First-principles data

[DFT (r2SCAN)] Al3Ni in Pnma: heat of formation = -0.41 eV atom⁻¹ [experiment: formation enthalpy = -36 kcal/mol (orthorhombic, 298 K)]
[r2SCAN+rVV10] Zr6Ga2C3Bi2 in P-3m1: heat of formation = -0.78 eV atom⁻¹
[DFT (r2SCAN)] HfAl2BaO6 in C2: heat of formation = -3.45 eV atom⁻¹
[hybrid DFT (HSE06)] Mn2Ca3Si3O12 in C2/c: heat of formation = -2.81 eV atom⁻¹
[DFT (r2SCAN)] Ba4Sr5Mn8TiO27 in R-3m: heat of formation = -2.67 eV atom⁻¹
[HSEsol] Au3Pt2NaO6 in C2/m: heat of formation = -0.53 eV atom⁻¹
[r2SCAN+rVV10] ordered ZnSe0.5S0.5 in P-4m2: heat of formation = -0.89 eV atom⁻¹
[r2SCANh] Cd2GeTe4 in I-4: heat of formation = -0.37 eV atom⁻¹
[r2SCAN+rVV10] LaSr12Ba4AsS16 in P-1: heat of formation = -2.42 eV atom⁻¹
[r2SCAN+rVV10] Li4CdZnIn4Se4S6 in C2: heat of formation = -1.03 eV atom⁻¹
[hybrid DFT (HSE06)] BeAu2HfTe4 in P-42m: heat of formation = -0.51 eV atom⁻¹
[hybrid DFT (HSE06)] Th3GeSi4 in Fdd2: heat of formation = -0.73 eV atom⁻¹